formula; space group; system; functional; remark; result; experiment
ZrIrSi; -; (100)-oriented slab, ≈13 Å thick, Si → Sn substitution at the outermost Si sites; r2SCAN meta-GGA; -; density of states within about 0.2 eV of the Fermi energy 0.659 states/eV per atom; -
InGa₅P₆; Pmm2; neutral Ga vacancy (VGa) (site 2 of 3), 24 atoms per supercell, pure elements as reference; WC; doubtful: it includes the strain energy of another functional's geometry; defect formation energy 4.04 eV; -
zinc blende AlP; -; -; r2SCAN meta-GGA; -; a-axis lattice constant 5.479 Å; a = 5.45 Å (300 K)
Nb2IrPd; -; (110) film, about 8 Å thick, with Ta for the outermost Nb; vdW-DF2; -; density of states within about 0.2 eV of the Fermi energy 0.851 states/eV per atom; -
PtAu₅Ag₄ (110); P4/mmm; film thickness 8.1 Å; r2SCAN meta-GGA; -; surface energy 1.16 J/m^2; -
CdHg₆ZnSe₈; P4̄2m; neutral Hg vacancy (VHg) (site 3 of 3), 32 atoms per supercell, pure elements as reference; SG4; doubtful: it includes the strain energy of another functional's geometry; defect formation energy 2.19 eV; -
TiIrO₄ (110); I4₁md; film thickness 9.3 Å; HSE06 hybrid DFT; -; E_vac − E_CBM 6.63 eV; -
wolframite-type NiMoO₄; -; Rh-for-Mo substitution (RhMo), sublattice concentration 1/8; r2SCAN meta-GGA; not the ground state; ΔE_sub 6.65 eV; -
CrPt₂Pd; P4/mmm; Mn-for-Cr substitution (MnCr), sublattice concentration 1/8; GGA-PBEsol; -; ΔE_sub -0.34 eV; -
Ag₂CdP₂S₆; -; neutral P-on-Ag antisite (PAg) in a sheet, 33 atoms per supercell, pure elements as reference; GGA-PBEsol; -; defect formation energy 2.14 eV; -
HgIn₄P₄S; R3m; -; GGA-PBEsol; -; Debye temperature from elastic constants 264.0 K; -
Ba₂In₂O₅; C2/c; Pb-for-In substitution (PbIn), sublattice concentration 1/8; AM05; doubtful: it includes the strain energy of another functional's geometry; ΔE_sub 1.58 eV; -